Simulation summary

| formula | space group | system | method | remark | result |
|---|---|---|---|---|---|
| Ti2CrN3 | Immm | - | optB86b-vdW | - | DOS near EF (about ±0.2 eV) 0.362 states/eV per atom; spin polarisation of the electronic states near the Fermi level -23.46 %; largest atomic spin magnetic moment 2.031 μB |
| tetragonal Hf3CN2 | I4/mmm | - | DFT (PBE) | - | DOS near EF (about ±0.2 eV) 0.234 states/eV per atom |
| orthorhombic CoNi2Al3 | Cmmm | - | DFT (PBEsol) | - | DOS near EF (about ±0.2 eV) 0.590 states/eV per atom |
| orthorhombic PdNiGeSi(110) slab | Pmm2 | film thickness 4.6 Å | DFT (PBEsol) | - | DOS near EF (about ±0.2 eV) 0.298 states/eV per atom |
| PtCu | - | (11-20)-oriented slab, ~10 Å thick ({110} of the parent cubic lattice) | DFT (r2SCAN) | doubtful | DOS near EF (about ±0.2 eV) 0.516 states/eV per atom |
| WC-type VN | P-6m2 | (11-20) surface, 8.1 Å film | DFT (PBEsol) | - | DOS near EF (about ±0.2 eV) 0.623 states/eV per atom |
| WMoN2 | P3m1 | (11-20) surface, 7.4 Å film | DFT (PBE) | - | DOS near EF (about ±0.2 eV) 0.476 states/eV per atom |
| Lu2Pd2In | P4/mbm | (100) surface, 7.5 Å film | SCAN | doubtful | DOS near EF (about ±0.2 eV) 0.542 states/eV per atom |
| cubic CdO(001) slab | Fm-3m | film thickness 20.9 Å | revPBE+D3(BJ) | - | DOS near EF (about ±0.2 eV) 0.037 states/eV per atom |
| FeB-type TiSi(001) slab | Pnma | film thickness 9.9 Å | DFT (PBE) | - | DOS near EF (about ±0.2 eV) 0.856 states/eV per atom |
| rhombohedral SbGaSe2Te | R3m | - | PBE+D3(BJ) | - | DOS near EF (about ±0.2 eV) 0.160 states/eV per atom |
| monoclinic CoNi4(001) slab | C2/m | film thickness 10.5 Å | WC | - | DOS near EF (about ±0.2 eV) 1.494 states/eV per atom; spin polarisation of the electronic states near the Fermi level -76.70 %; largest atomic spin magnetic moment 1.695 μB |
| BaSi2 | - | (11-20) film, about 10 Å thick | rev-vdW-DF2 | - | DOS near EF (about ±0.2 eV) 0.310 states/eV per atom |
| CSi3 | R3m | - | DFT (PBE) | - | DOS near EF (about ±0.2 eV) 0.186 states/eV per atom; average Fermi velocity 6.389 10⁵ m/s |
| NbTa | Cmmm | - | DFT (PBE) | - | DOS near EF (about ±0.2 eV) 1.379 states/eV per atom; average Fermi velocity 5.446 10⁵ m/s |
| monoclinic HfSnSe4 | P2/m | ultrathin sheet, 3-layer slab | DFT (LDA) | - | DOS near EF (about ±0.2 eV) 0.296 states/eV per atom |
| orthorhombic ZrPtSi2(010) slab | Pmc2_1 | film thickness 20.8 Å | DFT (PBEsol) | - | DOS near EF (about ±0.2 eV) 0.608 states/eV per atom |
| tetragonal Ni3AuIn2(100) slab | I4mm | film thickness 5.8 Å | DFT (r2SCAN) | - | DOS near EF (about ±0.2 eV) 0.834 states/eV per atom |
| trigonal WMo2(0001) slab | P-3m1 | film thickness 8.2 Å | DFT (PBEsol) | - | DOS near EF (about ±0.2 eV) 0.801 states/eV per atom |
| monoclinic WReS4 | Cm | ultrathin sheet, 1L nanosheet | r2SCAN+rVV10 | - | DOS near EF (about ±0.2 eV) 0.462 states/eV per atom |
| YAuPb | F-43m | (110) surface, 11.9 Å film | DFT (r2SCAN) | - | DOS near EF (about ±0.2 eV) 0.375 states/eV per atom |
| trigonal TaGeSi(0001) slab | P3_212 | film thickness 11.1 Å | DFT (PBE) | - | DOS near EF (about ±0.2 eV) 0.645 states/eV per atom |
| CrB-type CaSi | - | - | DFT (PBE) | - | DOS near EF (about ±0.2 eV) 0.451 states/eV per atom |
| C40 VSi2 | P6422 | (0001) surface, 4.2 Å film | DFT (r2SCAN) | - | DOS near EF (about ±0.2 eV) 0.718 states/eV per atom |